{"formula": "first-order saddle point along the gas-phase silylation pathway from NbBr5 + SiH4 to Nb(SiH3)Br4 + HBr", "case": "reaction path with 2S+1 = 1", "xc": "ωB97X-D3(BJ)", "r(Nb–Br) for the bond being broken [Å]": 3.14, "Mayer bond order of the breaking Nb–Br bond": 0.37, "r(H–Si) for the bond being broken [Å]": 2.03, "Mayer bond order of the breaking H–Si bond": 0.09, "r_Nb–Si (forming bond) [Å]": 2.65, "Mayer bond order of the forming Nb-Si bond": 0.88}
{"formula": "exit-channel complex of the gas-phase NbBr5 + SiCl3 → NbBr4 + SiBrCl3 abstraction", "case": "in the doublet electronic state", "xc": "ωB97X-D3(BJ)", "length of the Nb–Br bond that is cleaved in the reaction [Å]": 2.93, "niobium-bromine bond order from Mayer analysis for the bond that the reaction breaks": 0.30, "d(Si–Br) for the bond formed by the reaction [Å]": 2.21, "Si–Br Mayer BO (bond made in the reaction)": 1.09}
{"formula": "pre-reaction complex of the gas-phase ligand exchange NbBr5 + Al(C2H5)3 → Nb(C2H5)Br4 + Al(C2H5)2Br", "case": "S = 0", "xc": "ωB97X-D3(BJ)", "length of the Nb–Br bond that is cleaved in the reaction [Å]": 2.56, "niobium-bromine bond order from Mayer analysis for the bond that the reaction breaks": 0.89, "length of the Al–C bond that is cleaved in the reaction [Å]": 2.00, "aluminum-carbon bond order from Mayer analysis for the bond that the reaction breaks": 0.87, "d(Nb–C) for the bond formed by the reaction [Å]": 2.78, "Nb–C Mayer BO (bond made in the reaction)": 0.30}
{"formula": "exit-channel complex of the gas-phase NbBr5 + Al(CH3)2Cl → NbBr4Cl + Al(CH3)2Br ligand exchange", "case": "S = 0", "xc": "ωB97X-D3(BJ)", "length of the Nb–Br bond that is cleaved in the reaction [Å]": 2.70, "niobium-bromine bond order from Mayer analysis for the bond that the reaction breaks": 0.66, "length of the Al–Cl bond that is cleaved in the reaction [Å]": 4.04, "aluminum-chlorine bond order from Mayer analysis for the bond that the reaction breaks": 0.00, "d(Nb–Cl) for the bond formed by the reaction [Å]": 2.29, "Nb–Cl Mayer BO (bond made in the reaction)": 1.22}
{"formula": "protolytic elimination of HBr from NbBr5 + N2H4 to form Nb(NH2NH)Br4 in the gas phase", "xc": "ωB97X-D3(BJ)", "Nb–Br bond distance (reacting bond, first reactant) [Å]": 2.45, "BO_Mayer(Nb–Br) of the reacting bond in reactant 1": 1.16, "Nb Hirshfeld charge (first reactant) [e]": 0.61, "length of the hydrogen–nitrogen bond that reacts in the second reactant [Å]": 1.02, "second-reactant Mayer bond order for the H–N bond that undergoes reaction": 0.99}
{"formula": "gas-phase insertion pathway from NbBr5 + SiH2 to Nb(SiH2Br)Br4", "xc": "ωB97X-D3(BJ)", "Nb–Br bond distance (reacting bond, first reactant) [Å]": 2.45, "BO_Mayer(Nb–Br) of the reacting bond in reactant 1": 1.16, "Nb Hirshfeld charge (first reactant) [e]": 0.61}
{"formula": "the reactant complex of the gas-phase abstraction NbBr5 + CH3 → NbBr4 + CH3Br", "case": "doublet", "xc": "ωB97X-D3(BJ)", "length of the Nb–Br bond that is cleaved in the reaction [Å]": 2.45, "niobium-bromine bond order from Mayer analysis for the bond that the reaction breaks": 1.16, "d(C–Br) for the bond formed by the reaction [Å]": 3.30, "C–Br Mayer BO (bond made in the reaction)": 0.00}
{"formula": "gas-phase formation of Nb(SiH3)Br4 and HBr from NbBr5 and SiH4 by silylation", "xc": "ωB97X-D3(BJ)", "Nb–Br bond distance (reacting bond, first reactant) [Å]": 2.45, "BO_Mayer(Nb–Br) of the reacting bond in reactant 1": 1.16, "Nb Hirshfeld charge (first reactant) [e]": 0.61, "length of the hydrogen–silicon bond that reacts in the second reactant [Å]": 1.48, "second-reactant Mayer bond order for the H–Si bond that undergoes reaction": 0.96}
{"formula": "gaseous NbBr4⁻", "case": "triplet, anion of: niobium tetrabromide", "xc": "ωB97X-D3(BJ)", "central atom–ligand distance d(Nb–Br) [Å]": 2.502, "smallest ∠(Br–Nb–Br) [deg]": 109, "maximum Br-Nb-Br angle [deg]": 110}
{"formula": "transition state of the gas-phase ligand exchange NbBr5 + SiH3N(CH3)2 → Nb(N(CH3)2)Br4 + SiH3Br", "case": "reaction path with 2S+1 = 1", "xc": "ωB97X-D3(BJ)", "r(Nb–Br) for the bond being broken [Å]": 2.71, "Mayer bond order of the breaking Nb–Br bond": 0.63, "r(Si–N) for the bond being broken [Å]": 2.17, "Mayer bond order of the breaking Si–N bond": 0.43, "r_Nb–N (forming bond) [Å]": 2.14, "Mayer bond order of the forming Nb-N bond": 0.66}